Calculated properties

3C-SiC, molybdenum incorporated on the silicon sublattice (MoSi), charge q = 0, 2S = 2 by r2SCAN meta-GGA => distance from Mo to C (the 4 nearest C) 2.03 Å, stretching force constant between Mo and C (the 4 nearest C) 11.8 eV/Å²